{"formula": "a free-standing (001) film of 6 cation layers cut from monoclinic (P21/c) Hf0.5Zr0.5O2", "case": "Hf and Zr in alternate planes, 2×1 cell, bare, doped with 2 N for O and 1 O vacancy per 53 Å² cell, dopants in the outermost cation layer at the face with the lower vacuum level before doping", "xc": "r2SCAN+rVV10", "remark": "not checked against measurements", "nitrogen doping energy ΔE for film + NH3 → doped film + H2O [eV per N]": 2.635, "vacuum-level step of the doped film minus that of the undoped film (each as the originally higher-level face minus the other) [eV]": 0.58}